DFT results

r²SCAN+rVV10 predicts that the triclinic Cs4 S2 Se1 Te3 (112̄) surface (space group P1) has a surface energy σ of 0.30 J/m^2.

r²SCAN+rVV10 gives the (101̄1) face of trigonal barium bismuth oxide (BaBi₂O₆) (space group P3̄1m) a surface energy σ of 0.83 J/m^2.

r²SCAN gives the cubic intermetallic VW (210) surface (space group Pm3̄m) a surface energy σ of 3.43 J/m^2.

r²SCAN predicts that the α-NaVO₃ (201̄) surface has a surface energy σ of 0.48 J/m^2.